Simulation summary

[RPBE] TiN [P63/mmc], on the lattice of HfN (remark: doubtful): Fermi velocity averaged over the Fermi surface = 2.804 10⁵ m/s
[DFT-PBE] ZrN [P63/mmc], +2.25% biaxial strain in the (10-10) plane, other dimensions held (remark: doubtful): Fermi velocity averaged over the Fermi surface = 4.408 10⁵ m/s
[DFT-PBEsol] HfOs [Pm-3m] (remark: doubtful): Fermi velocity averaged over the Fermi surface = 6.961 10⁵ m/s
[revTPSS] AlTi [Cmmm, No. 65], constrained to the MoAl lattice (remark: doubtful): Fermi velocity averaged over the Fermi surface = 3.555 10⁵ m/s
[PBE+D3(BJ)] CaSn [Cmcm] (remark: doubtful): Fermi velocity averaged over the Fermi surface = 4.193 10⁵ m/s
[DFT-r2SCAN] HgAl3 [P-6m2] (remark: doubtful): Fermi velocity averaged over the Fermi surface = 11.40 10⁵ m/s
[DFT-PBEsol] Bi [Pmma, No. 51], relaxed from P2/m: Fermi velocity averaged over the Fermi surface = 15.12 10⁵ m/s, E − E(Pmma) = 0.000 meV atom⁻¹
[DFT-PBEsol] AlBiPAs [Pmm2, No. 25], under 2 GPa: Fermi velocity averaged over the Fermi surface = 5.633 10⁵ m/s
[DFT-PBEsol] bcc Au: Fermi velocity averaged over the Fermi surface = 14.02 10⁵ m/s, elastic stiffness constant C11 = 166.4 GPa, elastic stiffness constant C12 = 176.4 GPa, elastic stiffness constant C44 = 70.98 GPa
[DFT-r2SCAN] Fe₂OS [P-6m2, No. 187], under 10 GPa (remark: doubtful): Fermi velocity averaged over the Fermi surface = 3.086 10⁵ m/s
[DFT-PBEsol] EuGe2 [P6/mmm]: Fermi velocity averaged over the Fermi surface = 5.788 10⁵ m/s, largest atomic spin magnetic moment = 6.980 μ_B
[DFT-r2SCAN] simple cubic As (remark: doubtful): Fermi velocity averaged over the Fermi surface = 17.24 10⁵ m/s, G_H = 47.04 GPa, E_Hill = 120.3 GPa, elastic stiffness constant C11 = 209.7 GPa, elastic stiffness constant C12 = 30.67 GPa, elastic stiffness constant C44 = 29.66 GPa; vs experiment: As (R-3m): Young's modulus 39 GPa